Q: What does vdW-DF3-opt1 give for the Rh5Ti(100) surface (space group Cmmm) (7.6 Å film)?
A: The DOS within ~0.2 eV of E_F is 1.355 states/eV per atom.

Q: What does vdW-DF3-opt1 give for titanium ditelluride (space group P6_3mc)?
A: The DOS within ~0.2 eV of E_F is 0.506 states/eV per atom.

Task: estimate the PBEsol result for the Hf2Se3(010) surface (space group P2_1/m) (3.7 Å film).
Answer: DOS within ~0.2 eV of E_F 0.593 states/eV per atom

Task: estimate the LDA result for HfYSb (space group P4/nmm).
Answer: DOS within ~0.2 eV of E_F 0.815 states/eV per atom